According to r2SCAN, CrIr3Ru2 in Amm2, No. 38 (under uniaxial strain of -0.5% in the [010] direction) has a computed band gap of 0.00 eV.
At the SevenNet-0 (machine-learned potential) level, Co3Pd in P-6m2, No. 187 shows a formation energy from the elements of 0.06 eV/atom.
According to r2SCAN, TiFe4Ir in F-43m, No. 216 (under uniaxial strain of +2.4% in the [001] direction) (remark: doubtful) has a magnetic moment of 1.69 μB per atom.
At the HSE06 level, ZnWO4 in P2/c, No. 13 (under uniaxial strain of +1% in the [001] direction) shows a computed E_g^dir of 4.477 eV, an energy relative to the unstrained structure of 0.799 meV per atom and a tension-positive uniaxial stress of 2.112 GPa.
At the OFR2 level, HfRu3C in Pm-3m shows an electronic density of states near the Fermi level (within about 0.2 eV) of 0.286 states/eV per atom.
According to PBEsol, Cs2KHfOF5 in I4mm (remark: doubtful: two programs disagree under PBEsol) has a hole effective mass (harmonic mean over directions) of 3.432 m0.
According to PBEsol0, K2AgF3 in P-3m1, No. 164 has a computed E_g^dir of 4.705 eV.
At the PET-OMAD-S (machine-learned potential) level, Sr2IrPt3In4 in P-4m2, No. 115 shows a compression modulus of 90 GPa.
At the r2SCAN level, MgNbCo2 in Fm-3m, No. 225 shows a formation energy from the elements of -0.05 eV/atom.
According to r2SCAN, Cs4Mg2Cd2Sb3As in Fmm2, No. 42 (at 1.5 GPa) has a m_e* of 0.23 m0.
At the r2SCAN level, TaNbCo2Si4 in P-4m2, No. 115 shows an atomic volume of 13.2 Å^3/atom.
According to r2SCANh, SNF in P-421c (at 3 GPa) has a computed E_g^dir of 4.780 eV and a median energy of optical excitations of 9.910 eV.
According to r2SCAN+rVV10, Ti5Al2C3 in R-3m (+2% biaxial strain in the (11-20) plane) has an electronic density of states near the Fermi level (within about 0.2 eV) of 0.324 states/eV per atom.
At the PBEsol level, CrPt5 in P4/mmm, No. 123 (remark: without LO-TO splitting) shows an ω_max(Γ) of 274 1/cm.
At the TM level, BeCu2GeS4 in Ama2, No. 40 shows a computed band gap of 0.70 eV.
At the PBEsol level, TiHf2VO8 in C222, No. 21 shows a formation energy from the elements of -3.08 eV/atom.
According to rVV10, CHN5O3 in Cc, No. 9 has a formation energy from the elements of 0.07 eV/atom.
At the PBEsol level, Sc3BP4 in R3m, No. 160 shows a formation energy from the elements of -0.46 eV/atom.
According to HSE03, In2Ga2PAs3 in F-43m, No. 216 (remark: doubtful: it includes the strain energy of another functional's geometry) has a ΔE relative to the Cmm2 configuration of 13.25 meV per atom.
At the PBEsol level, MgZnS2 in P-4m2, No. 115 ((001)-plane biaxial strain: +0.75%) shows a lattice constant a of 3.911 Å, a lattice constant c of 5.479 Å, a ρ of 3.048 g cm⁻³, a ⟨d_NN⟩ of 2.366 Å, a minimum distance from Zn to its nearest neighbors of 2.344 Å and a distance from Zn to its farthest first-shell neighbor of 2.344 Å.
At the HISS+SOC level, Zn2HfZrN4 in P2/m, No. 10 (remark: without LO-TO splitting) shows an ω_max(Γ) of 696 1/cm.
According to HSE06, TlSe-type InGaTe2 in I4/mcm has a computed E_g^dir of 0.235 eV.
According to HSE06+D3, OsO4 in I-42m (at 1 GPa) has a lattice constant a of 4.478 Å, a lattice constant c of 8.016 Å, a ρ of 5.252 g cm⁻³, a ⟨d_NN⟩ of 1.700 Å, a minimum distance from O to its nearest neighbors of 1.700 Å and a distance from O to its farthest first-shell neighbor of 1.700 Å. In the lab, OsO4 (C2/c) at ambient pressure shows a density of 4.91 g/cm³ (295 K).
At the vdW-DF-cx level, Tl4MnPbF12 in R-3m, No. 166 (at 6 GPa) shows a hole effective mass (harmonic mean over directions) of 1.648 m0 and a maximum atom-resolved spin moment of 2.605 μB.